Relaxed structures from a DFT study of these cases:
- rock-salt MgO with 1 Zn for Mg in 16 formula units; stress-free
- wurtzite MgO with 1 Zn for Mg in 16 formula units; stress-free
- wurtzite ZnO; stress-free

They can include metastable forms, forms that only their symmetry keeps from distorting, and reference structures, such as a clean host or a free molecule. Many lattices were held, and may come from another functional. Learned potentials proposed many of the starting structures, and made any amorphous part.

A crystal, started in the rock salt structure (Mg15ZnO16), relaxed in PBEsol with the lattice free:
{"group": "Im-3m", "cell": {"a": 8.428}, "sites": [["Mg", "6b", 0, 0, 0.5], ["Mg", "24h", 0, 0.2499, 0.2499], ["O", "8c", 0.25, 0.25, 0.25], ["O", "12d", 0, 0.25, 0.5], ["O", "12e", 0, 0, 0.2527], ["Zn", "2a", 0, 0, 0]]}

A crystal, started in the rock salt structure (Mg15ZnO16), relaxed in r2SCAN+rVV10 with the lattice free:
{"group": "Im-3m", "cell": {"a": 8.383}, "sites": [["Mg", "6b", 0, 0, 0.5], ["Mg", "24h", 0, 0.25, 0.25], ["O", "8c", 0.25, 0.25, 0.25], ["O", "12d", 0, 0.25, 0.5], ["O", "12e", 0, 0, 0.2531], ["Zn", "2a", 0, 0, 0]]}

A crystal, started in the rock salt structure (Mg15ZnO16), relaxed in LDA with the lattice free:
{"group": "Im-3m", "cell": {"a": 8.33}, "sites": [["Mg", "6b", 0, 0, 0.5], ["Mg", "24h", 0, 0.2499, 0.2499], ["O", "8c", 0.25, 0.25, 0.25], ["O", "12d", 0, 0.25, 0.5], ["O", "12e", 0, 0, 0.2527], ["Zn", "2a", 0, 0, 0]]}

A crystal, started in the wurtzite structure (Mg15ZnO16), relaxed in PBEsol with the lattice free:
{"group": "Amm2", "cell": {"a": 6.979, "b": 8.401, "c": 12.089}, "sites": [["Mg", "2a", 0, 0, 0.1653], ["Mg", "2a", 0, 0, 0.664], ["Mg", "2b", 0.5, 0, 0.6638], ["Mg", "4c", 0.2492, 0, 0.4143], ["Mg", "4c", 0.2509, 0, 0.9135], ["Mg", "4d", 0, 0.2497, 0.831], ["Mg", "4e", 0.5, 0.2495, 0.3301], ["Mg", "8f", 0.2505, 0.2496, 0.0809], ["O", "2a", 0, 0, 0.3312], ["O", "2a", 0, 0, 0.8308], ["O", "2b", 0.5, 0, 0.3314], ["O", "2b", 0.5, 0, 0.8306], ["O", "4c", 0.2487, 0, 0.0804], ["O", "4c", 0.2493, 0, 0.5806], ["O", "4d", 0, 0.2496, 0.1643], ["O", "4e", 0.5, 0.246, 0.6639], ["O", "8f", 0.2503, 0.2499, 0.914], ["Zn", "2b", 0.5, 0, 0.1639]]}

A crystal, started in the wurtzite structure (Mg15ZnO16), loosely relaxed in r2SCAN+rVV10 with the lattice free:
{"group": "Amm2", "cell": {"a": 6.942, "b": 8.359, "c": 12.024}, "sites": [["Mg", "2a", 0, 0, 0.1651], ["Mg", "2a", 0, 0, 0.664], ["Mg", "2b", 0.5, 0, 0.6638], ["Mg", "4c", 0.2491, 0, 0.4143], ["Mg", "4c", 0.2506, 0, 0.9135], ["Mg", "4d", 0, 0.2497, 0.8309], ["Mg", "4e", 0.5, 0.2497, 0.3303], ["Mg", "8f", 0.2503, 0.2497, 0.0808], ["O", "2a", 0, 0, 0.3311], ["O", "2a", 0, 0, 0.8307], ["O", "2b", 0.5, 0, 0.3321], ["O", "2b", 0.5, 0, 0.8307], ["O", "4c", 0.2479, 0, 0.0801], ["O", "4c", 0.2493, 0, 0.5806], ["O", "4d", 0, 0.2497, 0.1643], ["O", "4e", 0.5, 0.2459, 0.6639], ["O", "8f", 0.2502, 0.25, 0.914], ["Zn", "2b", 0.5, 0, 0.1641]]}

A crystal, started in the wurtzite structure (Mg15ZnO16), loosely relaxed in LDA with the lattice free:
{"group": "Amm2", "cell": {"a": 6.906, "b": 8.297, "c": 11.962}, "sites": [["Mg", "2a", 0, 0, 0.1652], ["Mg", "2a", 0, 0, 0.664], ["Mg", "2b", 0.5, 0, 0.6638], ["Mg", "4c", 0.2493, 0, 0.4142], ["Mg", "4c", 0.2509, 0, 0.9136], ["Mg", "4d", 0, 0.2497, 0.831], ["Mg", "4e", 0.5, 0.2496, 0.3301], ["Mg", "8f", 0.2505, 0.2496, 0.0809], ["O", "2a", 0, 0, 0.3312], ["O", "2a", 0, 0, 0.8309], ["O", "2b", 0.5, 0, 0.3312], ["O", "2b", 0.5, 0, 0.8306], ["O", "4c", 0.2489, 0, 0.0804], ["O", "4c", 0.2494, 0, 0.5806], ["O", "4d", 0, 0.2496, 0.1643], ["O", "4e", 0.5, 0.2461, 0.6639], ["O", "8f", 0.2503, 0.2499, 0.914], ["Zn", "2b", 0.5, 0, 0.1639]]}
